Calculated properties

According to r2SCAN+rVV10, wurtzite-type Al0.75Sc0.25N containing Zr at 6.25% of cation sites and charge-balancing cation vacancies at 2.08% of cation sites ((0001) growth plane, -3% biaxial strain, disorder represented by a single quasi-random Al32Sc12Zr3N48 supercell) has an effective coordination number of N of 3.7 and a mean bond length around N of 1.919 angstrom. At the optB88-vdW//rev-vdW-DF2 level, MoOBr adspecies on the Si termination of Mo3Si(110) (remark: the same calculation in rev-vdW-DF2 missed its lab check on binding energies) shows a free energy of adsorption with harmonic vibrational contributions at 200 °C and 10 Pa of -3.68 eV, a free energy of adsorption with harmonic vibrational contributions at 300 °C and 10 Pa of -3.39 eV and a free energy of adsorption with harmonic vibrational contributions at 400 °C and 10 Pa of -3.10 eV. According to r2SCAN, an interstitial O2 molecule in amorphous In-Zn oxide (In:Zn = 1:5) (charge 0, as a triplet O2 molecule, with O bonded to no metal, and O bonded to Zn at 2.34 Å) (remark: a learned potential made the glass) has a bond length d(O-O) of 1.217 angstrom, a highest harmonic frequency from a partial Hessian of the defect atoms only of 1478 cm^-1 and a mean Bader atomic charge QB of the specified O atoms of -0.09 e. At the r2SCAN+rVV10//rev-vdW-DF2 level, CH3CHCHC(CH3)O adspecies on the Si termination of CoSi2(111) (remark: the same calculation in rev-vdW-DF2 missed its lab check) shows an adsorption energy E_ads (negative = bound) of -2.07 eV and a formation energy taking CH4(g), H2O(g) and H2(g) as reference states of 4.01 eV. At the CCSD(T) with measured sublimation enthalpies and rev-vdW-DF2's formation energy of the solid level, the reaction 3 Ir(acac)(CO)2(g) + SiHCl3(g) + H2(g) → Ir3Si(s) + 3 CH3C(O)CHCCH2(g) + 3/2 CO2(g) + 9/2 CO(g) + 3 HCl(g) + 3/2 H2O(g) (acac: acetylacetonate) shows an enthalpy of reaction at 298 K of 7.52 eV. At the rev-vdW-DF2 level, Ti(cyclo[CCHCHCHCH])(N(CH3)2)3 adsorbed on Al-terminated γ-TiAl(110) shows a Bader charge on the adsorbate (net) of -1.51 e, a ΔΦ_ads at an area of 1.83 nm² per adsorbate of -0.69 eV and a wavenumber of the stiffest harmonic adsorbate mode of 3136 cm^-1. At the r2SCAN level, interstitial F in a heterostructure of monoclinic HfO2(010) between TiN(001) electrodes (m-HfO2, interface 1, distance to outer electrode plane 9.2 Å, defect density 9.4×10¹³/cm²) (remark: one site in one model; the defect moves or rebonds away from this site) shows a defect charge state q at the Fermi level of the electrode of -1 e, a number of electrons donated to the metal gate by the defect, Bader partitioning of -0.44, a Q_Bader(F) of -0.80 e and a shortest bond length of the F atom, to Hf of 2.12 angstrom. According to ωB97X-D3(BJ), gaseous Rh(NH2)⁻ (doublet, anion of: amidorhodium) has a Rh–N distance of 2.000 angstrom. At the transition-state theory on rev-vdW-DF2//r2SCAN+rVV10 level, the reaction Hf(NEtMe)4 → Hf(NEtMe)3* + NEtMe* (Hf(NEtMe)4 = tetrakis(ethylmethylamido)hafnium) at a full inhibitor layer of butylphosphonic acid (bound by BuPO3H2 → PC4H10O3* + ½ H2; 5.7 per nm²), less one molecule per cell, on bare ruthenium(0001) (lateral cell area 1.57 nm², under 10 Pa of gas) (remark: not checked against measurements; a surface atom is drawn up, over an unknown barrier; from a constrained structure, not a true saddle; the reference layer relaxed to a lower form; with estimated vibrations) shows a log10 k_fwd (k_fwd in s⁻¹, adsorbed reactant) at 250 °C of -55.3. According to PBEsol ΔSCF on r2SCAN+rVV10 geometries, a surface O atom (bonded to 2 Al, and to Si of the adsorbate; 0.2 Å above the adsorbate-free surface's top heavy atom) beside reacted SiCl4 (split into Cl3Si (on Al and O) and Cl (on Al)) on bare α-Al2O3(0001) (coverage 0.73 per nm²) (remark: its lab check passed, but had no case like this; other products may be lower) has an O 1s core-electron binding energy (CEBE) from the adsorbate-free substrate's vacuum level on a scale anchored to one measured line of 537.51 eV and an O 1s CLS relative to the substrate component of 2.05 eV. According to HSE06 ΔSCF on r2SCAN geometries, an O atom (of a hydroxyl; neighbours Zn at 1.95 Å (which has 4 O), Zn at 2.24 Å (5 O), In at 2.25 Å (6 O); H at 0.967 Å; 0.97 Å from the defect) at interstitial H (charge -1; as a hydroxyl; nearest metals Zn at 2.4 Å, Zn at 2.4 Å, In at 2.5 Å, Ga at 2.6 Å and In at 2.6 Å) in amorphous InGaZnO4 (cooled at 270 K/ps) (remark: a learned potential made the glass; metals trap two of the electrons, and in HSE06 such forms are almost never as stable as charge +1; without the cell's charged background, about 0.2 eV higher per unit of positive charge) has a XPS chemical shift ΔEb of the O 1s level relative to its mean in the defect-free film of 0.97 eV. According to transition-state theory on ωB97M-V//r2SCAN+rVV10, the reaction O-H* + O-Ru(C5H5)* → (O)2Ru* + CpH (later ligand exchange; following O-H* + RuCp2 → O-Ru(C5H5)* + CpH; the grafted Ru is bonded to one O and one OH of the surface) on amorphous SiO2 with 4.1 OH groups per square nanometer (surface cell area 1.45 nm²) (remark: r2SCAN+rVV10 missed its lab check on barriers; a spin crossing wasn't calculated; may be largely strain; one patch of a glass that a learned potential made; the products lie above the transition state) has a log₁₀ of the first-order rate constant for barrier crossing at 100 °C, in s⁻¹ of -4.3, a log₁₀ of the first-order rate constant for barrier crossing at 200 °C, in s⁻¹ of -0.6, a log₁₀ of the first-order rate constant for barrier crossing at 300 °C, in s⁻¹ of 1.7 and a log₁₀ of the first-order rate constant for barrier crossing at 400 °C, in s⁻¹ of 3.4. At the r2SCAN level, interstitial Ar in rock-salt magnesium oxide (remark: the guest may have taken a host atom's site) shows a Bader charge on Ar for defect charge state q = +2 of -0.15 e. According to ωB97M-V//ωB97X-D3(BJ), gaseous InCl(OMe) (name: chloro(methoxo)indium) has an In(5s) character of the attached electron's orbital at the anion's equilibrium geometry of 46 %, an In(5p) character of the attached electron's orbital at the anion's equilibrium geometry of 18 %, an O(2p) character of the attached electron's orbital at the anion's equilibrium geometry of 14 %, a Cl(3p) character of the attached electron's orbital at the anion's equilibrium geometry of 14 % and a √⟨r²⟩ of the excess-electron orbital at the anion's equilibrium structure of 2.1 angstrom. According to TASK on r2SCAN geometries, GaAs:S (F-43m, N_S = 8.1×10²⁰ cm⁻³, 3.7% of As sites) (without spin-orbit coupling, periodic arrangement of neutral dopant atoms, undoped bulk r2SCAN cell dimensions) (remark: the same calculation in HSE06 missed its lab check) has a calculated Eg(charged) − Eg(neutral) for the undoped host with as many extra electrons in jellium of -0.015 eV. At the a mean-field microkinetic model on r2SCAN+rVV10//rev-vdW-DF2 (worse than guessing on published processes) level, NiSi2 thermal ALD with alternating NiCl2 and Si2H6 pulses, NiCl2 first, on Si-terminated NiSi2(111) (doses: 10 Pa for 2 s then 100 Pa for 10 s, with 5 s purges) (remark: this model missed its lab check; growth from the precursor alone may be false; some by-products' volatility is assumed; saturation is unsure, as dense layers rebuild the surface; no growth of NiSi2; that may be false, as this functional puts deposition too far uphill; not yet steady) shows a net Ni growth per cycle at 100 °C of 0.041 atoms/nm² and a net Si growth per cycle at 100 °C of -0.0050 atoms/nm². At the HSE06 level, substitutional Cr on the Ga site in wurtzite gallium nitride (No. 186) (charge +1, spin 1, about C3v symmetry, nucleus: Ga with 4 N at 1.93 to 1.99 Å, 3.2 Å from the atom with the most spin, mean of 6 alike) (remark: the isotropic part lacks core polarization) shows an A_iso(⁶⁹Ga) of 24.9 MHz and an anisotropic part (A∥ − a_iso)/2 of the ⁶⁹Ga hyperfine interaction of 1.64 MHz. At the r2SCAN level, an O atom (bonded to 2 In and 2 Zn; to 1 In and 3 Zn without the defect; 3.40 Å from the defect) at interstitial H (charge -1; as H on metal; nearest metals Zn at 1.6 Å, Zn at 1.9 Å, Zn at 2.1 Å, Zn at 2.3 Å and Zn at 3.0 Å) in amorphous phase of In-Ga-Zn-O with 2:1:3 cation stoichiometry (remark: such values missed their lab check; a learned potential made the glass; usually not the lowest form at this charge) shows a NQCC C_Q for ¹⁷O of 1.91 MHz and a quadrupolar asymmetry of 0.62. According to HSE06, a pair made of interstitial H and substitutional Mg on the Hf site in monoclinic HZO (HfZrO4) (No. 7) (atomically ordered alloy, global-minimum geometry for each charge state q) (remark: not checked against measurements) has a relaxation volume at charge -1, Fermi level at the top of the valence band of 2.0 Å^3, an Ω_rel for q = -1 with EF at the conduction-band minimum of 0.2 Å^3, a linear strain dependence of the formation energy under in-plane biaxial tension on (001), defect charge -1, Fermi level pinned at the valence band edge of -7 meV/% and a formation energy change per unit tensile strain under [100] uniaxial stress, q = -1, EF at the valence band maximum of 14 meV/%. At the LAK on r2SCAN geometries level, an O atom (bonded to 1 Ga and 3 Zn; 2.85 Å from the defect) at an O vacancy holding two H (charge 0; as two H on metals; the missing O was bonded to 2 Ga and 2 Zn; nearest metals Zn at 1.8 Å, Ga at 2.0 Å, Ga at 2.1 Å, Zn at 2.3 Å and Ga at 3.3 Å) in Ga-Zn-O in the amorphous phase (Ga:Zn at. ratio 5:1) (remark: such values missed their lab check; a learned potential made the glass; the sign means little, as η is near 1) shows a NQCC C_Q for ¹⁷O of 3.36 MHz. At the rev-vdW-DF2//r2SCAN+rVV10 level, H2 adsorbed on amorphous TiO2 surface with OH groups at a density of 4.1 nm⁻², following the adsorption step Ru(PhEt)(Et-chd) + O-H* → O-Ru(PhEt)(Et-chd·H)* (1.46 nm² surface unit cell) (remark: not checked against measurements; one patch of a glass that a learned potential made; the precursor's own reaction is doubtful) shows a molecular ΔE_ads (negative for binding) of -0.10 eV. At the HSE06-D3//r2SCAN+rVV10 level, HNEtMe adsorbed on bare Si(100), with buckled dimers (p(2×2)) (intact molecule, surface coverage 0.85 nm^-2) (remark: the same calculation in r2SCAN+rVV10 missed its lab check) shows an adsorption energy (negative if bound) of -2.13 eV. At the TASK level, a vacant O site with 2 N occupying 2 adjacent O sites, near the amorphous Al2O3/amorphous InGaZnO4 interface (1.2 Å from interface 1 on the amorphous Al2O3 side) (remark: one site in one model; shallow levels aren't counted; the defect moves or rebonds away from this site; includes a wider rearrangement of the stack) shows a stable charge state q at EF = EV (amorphous InGaZnO4) of 4 e and a stable defect charge for the Fermi level at the bottom of the conduction band of amorphous InGaZnO4 of 0.00 e. At the r2SCAN+rVV10 level, Sn cluster with 4 atoms on W(110) (most stable isomer lying flat on the surface) shows a d_min(Sn-Sn) in the cluster of 3.00 angstrom, a min. distance to a surface tungsten atom of 2.75 angstrom, a Q_Bader of the cluster of -0.10 e, a cluster net spin magnetic moment from Hirshfeld analysis of 0.0 μB and a cluster/support interaction energy with the isolated cluster kept at its adsorbed geometry (positive for attraction) of 13.27 eV.